Computed values

tetragonal CdZnMg2Te4 (space group I-4)
functional: SCAN+rVV10
remark: doubtful: it includes the strain energy of another functional's geometry
energy of mixing ΔE_mix (reference states: MgZnTe2 and MgCdTe2, both in space group I-42d): 2.065 meV per atom